Calculated properties

Q: What does AM05 give for BeTe (P4_2/mnm, no. 136) (-1% uniaxial strain along [110])?
A: The calculated minimum vertical band gap is 2.110 eV.
In the lab, unstrained BeTe (zinc blende, F-43m) shows a smallest direct gap of 4.1 eV (300 K, optical reflection).

Task: estimate the rVV10 result for In6S2Se2Te5 (C2/m, no. 12).
Answer: lowest Γ-point phonon frequency excluding acoustic modes (imaginary reported as negative) -41.65 1/cm